DFT results

r²SCAN molecular dynamics run on clean (-111) surface of monoclinic HfO2, one impact of a neutral 25 eV Ar atom, at 55° polar incidence onto a 0 K slab, trajectory passing 1.80 Å from Hf 1.2 Å below the top and 1.58 Å from O 0.4 Å below the top, depths measured from the host's highest atom, positive downward, negative above (remark: one trajectory, not a mean) finished: potential energy change at 36.8 fs = 4.42 eV, potential energy change at 43.3 fs = 4.80 eV, potential energy change at 63.8 fs = 9.66 eV, potential energy change at 89.1 fs = 11.74 eV, potential energy change at 112.7 fs = 12.10 eV, potential energy change at 147 fs = 10.72 eV
r²SCAN with HSE06 band edges run on InAl7N8 [Cm], Pt on In's site, an ordered alloy (remark: spin-orbit coupling matters here, and is left out; less sure for a partly filled d or f shell; a charge may not be stable; an unsure finite-size correction; the host's gap may be too narrow) finished: E(2+/3+) - E_VBM = 0.23 eV, E_CBM - E(2+/3+) = 4.30 eV
ωB97M-V/SMD//B3LYP-D4 run on oxidative reaction of H2SO5 with the Si–H bond of the silicon model cluster Si(SiH3)2(OH)–H in aqueous medium, 3 additional explicit waters, 1 M preassociated etchant, alternative (not the lowest) path, one-step oxidation (remark: this method missed its lab check; probably too high, as this functional overestimates saddles with a long O-O bond) finished: free energy of activation ΔG_act (25 °C, max. rise from reactants or any prior minimum) = 124.3 kJ mol⁻¹
harmonic transition-state theory on rev-vdW-DF2 run on reaction Co(acac)3* → Co(acac)2* + acac* on Co/Si-terminated CoSi(100) precovered with 5.1 Cl per nm², 1.56 nm² cell, acac: acetylacetonate (remark: this method missed its lab check on clean surfaces' barriers; only an estimate, as no saddle converged; may be too fast, as any rise to the separated fragments isn't counted) finished: decadic logarithm of the forward rate coefficient in s⁻¹ at 200 °C = -3.9, decadic logarithm of the forward rate coefficient in s⁻¹ at 300 °C = -1.5, decadic logarithm of the forward rate coefficient in s⁻¹ at 400 °C = 0.2, decadic logarithm of the reactive sticking coefficient at 300 °C in the absence of blocking by the layer = -14.9